Calculated properties

Within LAK, In4GaN3As2 in No. 160 is found to have an electronic DOS in a window of about ±0.2 eV centered on the Fermi energy of 0.079 states/eV per atom.
CoNi3Sn4 in No. 10 was studied in DFT (PBE), where its electronic DOS in a window of about ±0.2 eV centered on the Fermi energy equals 0.619 states/eV per atom.
PtZn3Se3Te in P4/mmm was studied in r2SCAN meta-GGA (remark: doubtful), where its electronic DOS in a window of about ±0.2 eV centered on the Fermi energy equals 0.213 states/eV per atom.
B2 TiCu in Pm-3m was studied in r2SCAN meta-GGA, where its electronic DOS in a window of about ±0.2 eV centered on the Fermi energy equals 0.501 states/eV per atom, its mean carrier speed at the Fermi energy equals 3.993 10⁵ m/s, its DOS spin polarization near E_F equals -18.21 % and its largest single-site spin moment (m_max) equals 0.673 μB.